Simulation summary

Co<sub>4</sub>Pd (11-20) surface [No. 166], 8.9 Å thick by HSE06 hybrid DFT (remark: doubtful: it includes the strain energy of another functional's geometry) => E<sub>surf</sub> 1.4 J/m^2
Hf<sub>2</sub>S<sub>5</sub>Se<sub>3</sub>Ti<sub>2</sub> [No. 6], neutral vacancy on the S sublattice (V<sub>S</sub>) (site 4 of 5), 24-atom supercell by r2SCAN+D3(BJ) => average outward relaxation of the first-neighbor shell around the defect 0.091 Å, maximum atomic displacement in the host lattice 0.140 Å